Simulation summary

* MgTlAs in P21/m, no spin: optB86b-vdW theoretical least direct gap 0.84 eV
* Ba4Sb2O in I4mm: the study of doping limits (r2SCAN, against HSE06's band edges) p-type doping limit above the valence-band top -0.39 eV, n-type doping limit below the conduction-band bottom -0.67 eV
* Zn4Cu7Ge in P-1, triclinic: r2SCAN energy of formation -0.04 eV per atom
* benitoite (TiBaSi3O9), (10-12) slab: r2SCAN (remark: may be polar) surface energy 1.27 J/m²